First-principles data

Calculations on Ag3AuHg2O8 in P-1 (-2% uniaxial strain parallel to [100]) with HSE06 yield a calculated smallest direct gap of 1.976 eV, an energy relative to the unstrained cell of 1.877 meV/atom and a uniaxial stress, positive in tension of -2.142 GPa. With HSE06, we obtain for Pb6SSeTe4 in Cm a calculated smallest direct gap of 1.062 eV. With HSE06@PBE, we obtain for Cd5MgS5Se in Cm a calculated smallest direct gap of 2.126 eV.